First-principles data

crystal & symmetry & functional & result \\
\hline
Ni$_{12}$GdB$_6$ & Cmc2$_1$ & DFT-r2SCAN & electrons per atom (filled shells, Gd 5d) 2.0; band centre from the Fermi level (filled shells, Gd 5d) -3.09 eV; electrons per atom (filled shells, Gd 4f) 7.1; band centre from the Fermi level (filled shells, Gd 4f) -5.45 eV; electrons per atom (filled shells, Ni 3d) 8.8; band centre from the Fermi level (filled shells, Ni 3d) -2.43 eV \\
Cu$_2$NiLa$_3$ & Pnma & DFT-r2SCAN & electrons per atom (filled shells, Cu 3d) 9.7; band centre from the Fermi level (filled shells, Cu 3d) -3.18 eV \\
C$_{22}$H$_{18}$CuN$_2$O$_{18}$Yb$_2$ & P-1 & r2SCAN+rVV10 & electrons per atom (filled shells, Yb 4f) 13.1; band centre from the valence band top (filled shells, Yb 4f) -1.87 eV; electrons per atom (filled shells, Cu 3d) 9.2; band centre from the valence band top (filled shells, Cu 3d) -2.20 eV; electrons per atom (filled shells, C 2p) 2.3; band centre from the valence band top (filled shells, C 2p) -5.51 eV \\
CaY3Pt2 & Pmc21 & DFT-r2SCAN & electrons per atom (filled shells, Y 4d) 2.1; band centre from the Fermi level (filled shells, Y 4d) -1.93 eV; electrons per atom (filled shells, Pt 5d) 9.0; band centre from the Fermi level (filled shells, Pt 5d) -3.43 eV \\
Al$_6$PtCo$_5$ & Cmmm & DFT-r2SCAN & electrons per atom (filled shells, Co 3d) 8.1; band centre from the Fermi level (filled shells, Co 3d) -1.99 eV; electrons per atom (filled shells, Pt 5d) 9.0; band centre from the Fermi level (filled shells, Pt 5d) -4.96 eV; electrons per atom (filled shells, Al 3p) 2.3; band centre from the Fermi level (filled shells, Al 3p) -4.51 eV \\
Er$_3$ONS$_2$ & C2/m & DFT-r2SCAN & electrons per atom (filled shells, S 3p) 4.8; band centre from the valence band top (filled shells, S 3p) -2.17 eV \\
Fe$_9$ZrLa$_2$ & R-3m & DFT-r2SCAN & electrons per atom (filled shells, La 5d) 2.9; band centre from the Fermi level (filled shells, La 5d) -2.29 eV; electrons per atom (filled shells, La 4f) 0.2; band centre from the Fermi level (filled shells, La 4f) -1.59 eV; electrons per atom (filled shells, Zr 4d) 3.0; band centre from the Fermi level (filled shells, Zr 4d) -2.32 eV \\
Ca$_5$Si$_2$N$_6$ & C2/c & DFT-r2SCAN & electrons per atom (filled shells, Si 3p) 1.1; band centre from the valence band top (filled shells, Si 3p) -3.87 eV; electrons per atom (filled shells, N 2p) 4.7; band centre from the valence band top (filled shells, N 2p) -2.16 eV \\
TiPt & Pnma & DFT-r2SCAN & electrons per atom (filled shells, Ti 3d) 2.8; band centre from the Fermi level (filled shells, Ti 3d) -2.38 eV; electrons per atom (filled shells, Pt 5d) 8.9; band centre from the Fermi level (filled shells, Pt 5d) -4.27 eV \\
Al$_7$Ni$_2$La$_3$ & R-3m & DFT-r2SCAN & electrons per atom (filled shells, Al 3p) 2.2; band centre from the Fermi level (filled shells, Al 3p) -2.89 eV \\
IrPtNiO$_6$ & P-31c & r2SCAN+U & electrons per atom (filled shells, Ni 3d) 8.2; band centre from the Fermi level (filled shells, Ni 3d) -3.49 eV; electrons per atom (filled shells, Pt 5d) 7.5; band centre from the Fermi level (filled shells, Pt 5d) -4.27 eV; electrons per atom (filled shells, Ir 5d) 6.2; band centre from the Fermi level (filled shells, Ir 5d) -4.81 eV \\
V5B2Sb & I4/mcm & DFT-r2SCAN & electrons per atom (filled shells, Sb 5p) 3.6; band centre from the Fermi level (filled shells, Sb 5p) -4.47 eV \\
Sc3RhIn2GaGe2 & Amm2 & DFT-r2SCAN & electrons per atom (filled shells, In 5p) 2.3; band centre from the Fermi level (filled shells, In 5p) -3.93 eV; electrons per atom (filled shells, Ga 4s) 1.1; band centre from the Fermi level (filled shells, Ga 4s) -7.41 eV; electrons per atom (filled shells, Ga 4p) 2.3; band centre from the Fermi level (filled shells, Ga 4p) -4.03 eV \\
SnLa$_4$Te$_3$ & I4/mmm & r2SCAN+rVV10 & electrons per atom (filled shells, La 5d) 2.1; band centre from the Fermi level (filled shells, La 5d) -2.79 eV; electrons per atom (filled shells, La 4f) 0.2; band centre from the Fermi level (filled shells, La 4f) -1.97 eV; electrons per atom (filled shells, Sn 5s) 1.4; band centre from the Fermi level (filled shells, Sn 5s) -7.01 eV \\
C$_6$H$_4$ClN$_3$O$_5$ & P2$_1$/c & r2SCAN+rVV10 & electrons per atom (filled shells, N 2p) 2.4; band centre from the valence band top (filled shells, N 2p) -6.13 eV; electrons per atom (filled shells, Cl 3p) 5.0; band centre from the valence band top (filled shells, Cl 3p) -2.95 eV \\
AlGa$_2$Ni$_4$Zr & R-3m & DFT-r2SCAN & electrons per atom (filled shells, Zr 4d) 3.1; band centre from the Fermi level (filled shells, Zr 4d) -2.39 eV; electrons per atom (filled shells, Ni 3d) 8.9; band centre from the Fermi level (filled shells, Ni 3d) -2.22 eV; electrons per atom (filled shells, Ga 4s) 1.2; band centre from the Fermi level (filled shells, Ga 4s) -7.50 eV \\
La$_5$Li$_5$Si$_4$N$_{12}$ & P-4b2 & DFT-r2SCAN & electrons per atom (filled shells, La 5d) 1.4; band centre from the valence band top (filled shells, La 5d) -1.93 eV; electrons per atom (filled shells, La 4f) 0.2; band centre from the valence band top (filled shells, La 4f) -1.15 eV; electrons per atom (filled shells, Si 3p) 1.1; band centre from the valence band top (filled shells, Si 3p) -3.89 eV \\
Ag$_4$BaLi$_8$ & I4/mmm & DFT-r2SCAN & electrons per atom (filled shells, Ba 5p) 6.0; band centre from the Fermi level (filled shells, Ba 5p) -14.44 eV; electrons per atom (filled shells, Ag 4d) 9.9; band centre from the Fermi level (filled shells, Ag 4d) -4.91 eV \\
FeAg$_2$F$_8$ & P-3m1 & r2SCAN+U & electrons per atom (filled shells, Ag 4d) 9.3; band centre from the Fermi level (filled shells, Ag 4d) -2.44 eV; electrons per atom (filled shells, Fe 3d) 5.5; band centre from the Fermi level (filled shells, Fe 3d) -5.96 eV; electrons per atom (filled shells, F 2p) 5.6; band centre from the Fermi level (filled shells, F 2p) -2.98 eV \\
AuPt$_2$Pd$_5$ & C2/m & DFT-r2SCAN & electrons per atom (filled shells, Pd 4d) 9.2; band centre from the Fermi level (filled shells, Pd 4d) -2.59 eV; electrons per atom (filled shells, Pt 5d) 9.0; band centre from the Fermi level (filled shells, Pt 5d) -2.73 eV; electrons per atom (filled shells, Au 5d) 9.7; band centre from the Fermi level (filled shells, Au 5d) -4.19 eV \\
In$_2$Ir$_3$Ta & P4/mmm & DFT-r2SCAN & electrons per atom (filled shells, In 5p) 2.2; band centre from the Fermi level (filled shells, In 5p) -4.66 eV \\
Pd$_8$YCa$_3$ & R3m & DFT-r2SCAN & electrons per atom (filled shells, Y 4d) 1.9; band centre from the Fermi level (filled shells, Y 4d) -2.74 eV; electrons per atom (filled shells, Pd 4d) 9.5; band centre from the Fermi level (filled shells, Pd 4d) -2.89 eV \\
GaNiZr & P-62m & DFT-r2SCAN & electrons per atom (filled shells, Zr 4d) 3.1; band centre from the Fermi level (filled shells, Zr 4d) -2.47 eV; electrons per atom (filled shells, Ni 3d) 8.8; band centre from the Fermi level (filled shells, Ni 3d) -2.38 eV; electrons per atom (filled shells, Ga 4s) 1.1; band centre from the Fermi level (filled shells, Ga 4s) -7.05 eV \\
C$_{12}$H$_{17}$IO$_3$ & P2$_1$ & r2SCAN+rVV10 & electrons per atom (filled shells, I 5p) 5.1; band centre from the valence band top (filled shells, I 5p) -0.81 eV \\